DFT results

Formula  Space group  Case  Method  Os isomer shift relative to a ¹⁸⁹Ir source [mm/s]
tetragonal Cs2OsO2Br4  I4/mmm  189Os Mössbauer resonance  r2SCAN+rVV10  -0.51